Computed values

Calculations on 2H-vanadium(IV) selenide with hybrid DFT (HSE06) yield a theoretical minimum direct band gap of 0.94 eV. With hybrid DFT (HSE06), we obtain for Ag1 Hf1 Sc1 Se4 (#6) a theoretical minimum direct band gap of 1.29 eV, a theoretical band gap with SOC of 1.20 eV, a density of 5.84 g/cm^3 and an energy above the convex hull of competing phases of 20 meV per atom. Calculations on vanadium(V) fluoride (#161) with hybrid DFT (HSE06) yield a theoretical minimum direct band gap of 4.85 eV. With hybrid DFT (HSE06), we obtain for Na4 O6 Te1 Zn1 (#12) a theoretical minimum direct band gap of 3.82 eV, a density of 4.42 g/cm^3 and an energy above the convex hull of competing phases of 29 meV per atom. Calculations on niobium dioxide bromide (#62) with hybrid DFT (HSE06) yield a theoretical minimum direct band gap of 3.19 eV and a theoretical band gap with SOC of 3.06 eV. With hybrid DFT (HSE06), we obtain for Sr7Al2Se9 (P312) a theoretical minimum direct band gap of 2.69 eV and a theoretical band gap with SOC of 2.57 eV. As measured, Cu3P (P63cm) has a density of 7.147 g/cm³. With hybrid DFT (HSE06), we obtain for tricopper phosphide (#221) a theoretical minimum direct band gap of 1.44 eV, a density of 4.30 g/cm^3 and an energy above the convex hull of competing phases of 198 meV per atom. With hybrid DFT (HSE06), we obtain for O6 Pt1 Sr2 Ti1 (#14) a theoretical minimum direct band gap of 2.65 eV and a theoretical band gap with SOC of 2.55 eV. With hybrid DFT (HSE06), we obtain for CaMgZr2N4 (R3m) a theoretical minimum direct band gap of 2.31 eV and a theoretical band gap with SOC of 1.68 eV. Calculations on ThRe2N6 (C2/m) (no spin) with r2SCAN+rVV10 yield a theoretical minimum direct band gap of 1.13 eV. Calculations on Cu3 Nb1 Po4 (#215) with hybrid DFT (HSE06) yield a theoretical minimum direct band gap of 1.78 eV. Calculations on Ge1 O5 Tm2 (#62) with DFT (r2SCAN) (remark: 4f levels left out) yield a theoretical minimum direct band gap of 4.68 eV. With hybrid DFT (HSE06), we obtain for Ca1 Cd2 Mg1 S4 (#7) a theoretical minimum direct band gap of 3.30 eV, a theoretical band gap with SOC of 3.29 eV, a density of 3.33 g/cm^3 and an energy above the convex hull of competing phases of 77 meV per atom. With hybrid DFT (HSE06), we obtain for VO2F (P21/c) a theoretical minimum direct band gap of 3.27 eV. With hybrid DFT (HSE06), we obtain for Al1 Be1 H1 O3 (#160) a theoretical minimum direct band gap of 8.46 eV. With hybrid DFT (HSE06), we obtain for La4 O5 Te1 (#164) a theoretical minimum direct band gap of 2.02 eV and a theoretical band gap with SOC of 1.73 eV. With hybrid DFT (HSE06), we obtain for double perovskite Ba2ScNbO6 a theoretical minimum direct band gap of 4.28 eV, a theoretical band gap with SOC of 4.26 eV, a density of 6.09 g/cm^3 and an energy above the convex hull of competing phases of -74 meV per atom. In experiments on La2Hf2O7 (amorphous), the optical gap is 5.45 eV (film, indirect, annealed at 900 C, transmittance Tauc plot). In experiments on La2Hf2O7 (pyrochlore, Fd-3m), the density is 7.84 g/cm³. Calculations on La2Hf2O7 (P21) with hybrid DFT (HSE06) yield a theoretical minimum direct band gap of 5.99 eV, a theoretical band gap with SOC of 5.94 eV, a density of 7.90 g/cm^3 and an energy above the convex hull of competing phases of 44 meV per atom. With hybrid DFT (HSE06), we obtain for Ge1 K1 Na1 O5 Ti1 (#67) a theoretical minimum direct band gap of 5.27 eV and a theoretical band gap with SOC of 5.13 eV. With hybrid DFT (HSE06), we obtain for H2 K1 N3 O9 (#1) a theoretical minimum direct band gap of 4.80 eV. With hybrid DFT (HSE06), we obtain for S1 Se3 Si2 (#24) a theoretical minimum direct band gap of 2.82 eV. With hybrid DFT (HSE06), we obtain for CaSc4Al6O16 (C2/m) a theoretical minimum direct band gap of 6.06 eV. Calculations on As1 Cd1 Ge2 Mg1 P3 (#1) with r2SCAN+rVV10 yield a theoretical minimum direct band gap of 1.56 eV. Calculations on Bi2 Ca1 O6 (#162) with hybrid DFT (HSE06) yield a theoretical minimum direct band gap of 3.09 eV, a theoretical band gap with SOC of 2.86 eV and a density of 6.96 g/cm^3.